{"formula": "Ca2PtNi3", "sg": "No. 166", "case": "point defect N(i)×, 24 atoms per supercell", "xc": "HSEsol", "D(E) averaged from about 0.4 eV below to about 0.4 eV above EF [states/eV per atom]": 0.383}
{"formula": "KNa2VO4", "sg": "No. 121", "xc": "GGA-PBEsol", "shear modulus (VRH average) [GPa]": 18.20, "E_VRH [GPa]": 47.81, "elastic tensor component C11 [GPa]": 101.5, "elastic tensor component C12 [GPa]": 21.64, "elastic tensor component C13 [GPa]": 33.99}